DFT results

Ru(acac)2(CO)2 adsorbed on Ru(0001) precovered with 1.9 acac per nm², 1.59 nm² cell, acac: acetylacetonate by optB88-vdW//rev-vdW-DF2 (remark: the same calculation in rev-vdW-DF2 missed its lab check on clean surfaces) => adsorption energy (negative if bound) -2.37 eV, change in adsorption energy from the clean surface (positive if weaker) 0.39 eV
low-cristobalite SiO2(101) (single-silanol coverage: 4.9 nm⁻²), band of the rock of SiH2 bonded to two O (mixed with the bend of OH bonded to Si; one mode per cell) at the reacting site after the step O-SiH3* + H2O → O-SiH2(OH)* + H2 (earlier: SiH3(NiPr2) binds at O-H and loses NiPr2 as HNiPr2), cell area 1.6 nm² by r²SCAN+rVV10 (remark: such values missed their lab check in r2SCAN+rVV10; the product may have lower forms) => harmonic wavenumber 657 cm-1, harmonic wavenumber with D in place of H 495 cm-1
one Sb dopant at a first-layer Cu lattice site of the Cu(111) slab by rev-vdW-DF2 => height of Sb above the clean surface's top atoms 0.80 Å, displacement of Sb from the lattice site 0.80 Å, distance from Sb to the nearest Cu 2.69 Å, Bader charge of Sb 0.04 e, largest displacement of a host atom 0.04 Å
Al2O3 (R-3c), corundum-type structure, in shear on (0001) along [-1100], other stresses relaxed by r2SCAN => stiffness of the softest long-wavelength acoustic wave (at 14% shear strain) 70.4 GPa, stiffness of the softest long-wavelength acoustic wave (at 17.5% shear strain) 43.2 GPa
gaseous TiCl3(NHtBu), name: (tert-butylamido)trichlorotitanium by ωB97M-V//ωB97X-D3(BJ) => N 2p share of the orbital emptied by vertical ionization 59 %, Cl 3p share of the orbital emptied by vertical ionization 14 %, C 2p share of the orbital emptied by vertical ionization 12 %, Ti 3d share of the orbital emptied by vertical ionization 11 %, root-mean-square radius of the orbital emptied by vertical ionization 1.8 Å
reaction HCOOH* + F* → HCOO* + HF* on the Mo(110) surface by optB88-vdW//rev-vdW-DF2 (remark: not checked against measurements) => reaction energy (each species adsorbed separately) 0.62 eV
interstitial H in amorphous In-Ga-Zn oxide (In:Ga:Zn = 2:1:3), 162-atom sample no. 1, Fermi level at the conduction band minimum, against ½H2 by HSE06 (relaxed in HSE06) (remark: a learned potential made the glass; not checked against measurements) => formation energy at the most stable site (charge +1) -1.36 eV, formation energy at the most stable site (charge -1, counting only the hydride at -1) 0.70 eV
Cl/GaAs(110) with 4.4 Cl atoms nm⁻² adsorbed on the originally clean surface, removal of one surface atom as GaCl(g), 1.35 nm² surface cell by r²SCAN+rVV10 (remark: not checked against measurements; a rebuilt layer, which a real surface needn't reach; an upper bound) => removal energy (at the easiest site found, with any ligands taken from the surface) 3.52 eV
SiO2/Si0.75Ge0.25(001) strained to Si, Si dangling bond (backed by two Si and one Ge, a centre of the Pb family) near the interface, 0.9 Å into the Si0.75Ge0.25 from interface 1, total charge 0, reaction: Si-H + H2O → Si-OH + H2 by HSE06 + transition-state theory with a kT/h prefactor (remark: one path at one site in one model; an end point may not be fully relaxed; not checked against measurements) => log10 of the zero-point-corrected reverse rate per second (at 125 °C) -9.4, log10 of the zero-point-corrected reverse rate per second (at 400 °C) -0.1
the gas-phase dissociative ionization e⁻ + nOctSH → CH3CH2CH2CH2CH2CH2CH2CH2 + SH⁺ + 2 e⁻, parent molecule: 1-octanethiol by r²SCAN-D4//ωB97X-D3(BJ) (remark: not checked against measurements) => thermochemical threshold energy at 0 K 13.29 eV
gaseous SbF by PBE0-D3(BJ) => Sb-F distance (centre to ligand) 1.920 Å, intrinsic atomic orbital charge on the central Sb 0.58 e, Bader charge on the central Sb 0.71 e
(111)-plane intrinsic stacking fault in a random In0.75Al0.25P solid solution with the zinc blende structure, segregation not included by r2SCAN => expansion normal to the fault 0.019 Å
amorphous HfO2 with 6.7 OH groups/nm², C atom (in C3H7Cl2Si; bonded to 2 H and 2 C) of reacted Si(nPr)Cl3 (split into C3H7Cl2Si (on O) and Cl (on Hf)), adsorbed at a surface density of 0.84 × 10¹⁴ per cm² by r²SCAN ΔSCF on r²SCAN+rVV10 geometries (remark: its lab check passed, but had no case like this; one small patch, and a learned potential made the glass; other products may be lower) => core-level C 1s binding energy (from the vacuum level of the adsorbate-free surface, calibrated to one measured line) 289.55 eV
an isolated pair of neutral Mo and Cd atoms, lowest electronic state found, relative to the separate atoms by scalar-relativistic MP2 (remark: not checked against measurements) => interaction energy (0.9 Å apart) 347.8 eV, interaction energy (1 Å apart) 218.0 eV, interaction energy (1.1 Å apart) 141.2 eV, interaction energy (1.2 Å apart) 93.61 eV, interaction energy (1.3 Å apart) 63.18 eV, interaction energy (1.4 Å apart) 43.30 eV
missing O atom near the interface of amorphous HfO2 with amorphous SiO2, 5.4 Å into the amorphous SiO2 from interface 1, total charge 0, reaction: Si-Si + H2 → Si-H + H-Si by HISS + transition-state theory with a kT/h prefactor (remark: one path at one site in one model; not checked against measurements) => log10 of the zero-point-corrected forward rate per second (at 125 °C) -32.7, log10 of the zero-point-corrected forward rate per second (at 400 °C) -13.8
amorphous InGaZnO4 of low density (5.53 g/cm³), O atom (bonded to 2 In and 2 Zn; 3.40 Å from the defect) at interstitial H (charge +1; as a hydroxyl; nearest metals Zn at 2.4 Å, Ga at 2.5 Å, Ga at 2.5 Å, In at 2.6 Å and In at 3.0 Å) by r2SCAN (remark: not checked against measurements; a learned potential made the glass; without the cell's charged background, about 0.2 eV higher per unit of positive charge; with the core hole its sign may differ) => initial-state O 1s binding-energy shift (relative to its element's mean in the defect-free film) 0.15 eV, initial-state O 1s binding-energy shift (relative to the same atom without the defect) 0.14 eV